First-principles data

r2SCAN predicts that Ga1 S2 Sc1 Se1 Te1 Zn1 (space group P1, triclinic) has a formation energy of -1.06 eV/atom. PBEsol predicts that Ba2 Si1 Te4 (space group P2_1/m, monoclinic) has a formation energy of -1.06 eV/atom. r²SCAN+SOC predicts that Sc2GaC (space group P63/mmc) has a formation energy of -0.67 eV/atom. MACE-MPA-0+D3(BJ) (machine-learned potential) predicts that Na7LiO4 (space group Imm2) has a formation energy of -1.41 eV/atom. PBEsol gives In1 Mg1 Rb1 Sr1 (space group F-43m, cubic) a formation energy of 0.06 eV/atom. MS-B86bl gives B1 Ca1 P1 Pt2 (space group I4mm, tetragonal) a formation energy of -0.60 eV/atom. OFR2 gives Ti2Si3C5 (space group P3m1) a formation energy of -0.21 eV/atom. BLYP+SOC predicts that Au1 Cd2 In1 S4 (space group I-42m, tetragonal) (remark: doubtful: it includes the strain energy of another functional's geometry) has a formation energy of -0.48 eV/atom. PET-MAD-S 1.6 (machine-learned potential) gives B3 Mo1 (space group R-3m, rhombohedral) a formation energy of -0.35 eV/atom. r²SCAN+D3(BJ)-ATM predicts that Al4 As7 In3 (space group R3m, rhombohedral) has a formation energy of -0.48 eV/atom. rMS-RPBEl predicts that Hf1 In1 Ir1 Pd1 (space group F-43m, cubic) has a formation energy of -0.68 eV/atom. r2SCAN gives Cd1 Mg1 S2 (space group Pm, monoclinic) a formation energy of -1.11 eV/atom. r2SCAN predicts that Se1 Te3 Zn4 (space group P3m1, trigonal) has a formation energy of -0.61 eV/atom. PBEsol predicts that Au1 Br1 Cl3 K2 (space group Amm2, orthorhombic) has a formation energy of -1.26 eV/atom. r2SCAN gives Ba5 P2 Sb2 (space group Cc, monoclinic) a formation energy of -1.26 eV/atom. r2SCAN gives Ca1 Mg3 Se4 (space group Pm-3m, cubic) a formation energy of -1.62 eV/atom.